| crystal | system | method | remark | result |
|---|---|---|---|---|
| As dangling bond (backed by one Al, one Ga and one In) with added OH near the interface of Al2O3 on As-terminated In0.5Ga0.5As(001) | top interface Al2O3/In0.5Ga0.5As(001) with As termination, no. 1, 1.1 Å on the In0.5Ga0.5As side | hybrid DFT (HSE06) | one site in one model; the site was built around H, so may be tight; a lower structure may be missing; the passivant doesn't stay bonded at the defect; the defect moves or rebonds away from this site; not checked against measurements | E_pass with O2 and H2 molecules, E_F at midgap of In0.5Ga0.5As, negative means exothermic -3.38 eV; passivation energy using H2O, liberating 1/2 H2, negative when exothermic, with E_F at gap centre of In0.5Ga0.5As -0.76 eV |
| Si dangling bond (backed by two Si and one Ge) with added OH near the interface of HfO2/SiO2 on Si0.5Ge0.5(001) strained to Si | 0.6 Å into Si0.5Ge0.5 from interface 1 (top (001) face of Si0.5Ge0.5, in contact with SiO2) | hybrid DFT (HSE06) | one site in one model; the site was built around H, so may be tight; a lower structure may be missing; its depth differs with its charge; not checked against measurements | E_pass with O2 and H2 molecules, E_F at midgap of Si0.5Ge0.5, negative means exothermic -4.20 eV; passivation energy using H2O, liberating 1/2 H2, negative when exothermic, with E_F at gap centre of Si0.5Ge0.5 -1.59 eV |